Simulation summary

crystal, system, functional, remark, result
rearranged amorphous Si3N4 with NH2 and NH groups, "one impact of a neutral 35 eV Ar atom, normally incident, aimed 1.12 Å from N at depth 4.2 Å and 0.41 Å from Si at depth 5.2 Å, substrate temperature 0 K, depths relative to the highest substrate atom, negative above it", r2SCAN molecular dynamics, "one trajectory, not a mean; a learned potential made the glass", projectile depth position (t = 256.9 fs) -0.86 angstrom
(100)-oriented Si slab with a 2×1 reconstruction and every dimer atom singly terminated by F, "one impact of a neutral 25 eV F atom, along the normal, straight-in line passing 1.31 Å from Si (z = −2.5 Å) and 0.63 Å from Si (z = −3.9 Å), z from the top, slab at 0 K, when the projectile feels its largest force", r2SCAN molecular dynamics, "the slab is thin for this impact; one trajectory, not a mean", instantaneous penetration depth of the projectile from the topmost host atom (negative above it) 2.94 angstrom